Calculated properties

Co2Cu2Al [R-3m, no. 166], Pb_Al, 1 in every 7 substituted by r2SCAN (remark: doubtful: the cells may be in different spin or electronic states, so their differences needn't come from the stated change) => electronic DOS in a window of about ±0.4 eV centered on the Fermi energy 0.657 states/eV per atom, net spin magnetic moment per cell 20.25 μB
CsAgSnCl6 [P312, no. 149], Cu_i^0, supercell of 27 atoms by HSE06 => theoretical largest Eg near the Fermi energy 1.466 eV, theoretical E_gap (HOMO-LUMO) 1.258 eV, net spin magnetic moment per cell 1 μB, largest local magnetic moment (spin contribution) 0.273 μB
InGa4BP6 [Cm] by MACE-MPA-0 (machine-learned potential) => compression modulus 77 GPa
SrAgZnSi2 [I-4m2], (100) surface, 8.5 Å film by r2SCAN => average nearest-neighbor distance 2.598 Å, film thickness t from the outermost nuclear positions 6.604 Å, minimum distance between any two atoms 2.336 Å